Calculations on Ga2O2Sc5Y [Amm2] with TASK yield a calculated band gap of 0.0 eV.
With HSE06 hybrid DFT, we obtain for the (10-10) facet of As2MnY6 [P-62m] (13.5 Å film) a calculated band gap of 0.0 eV.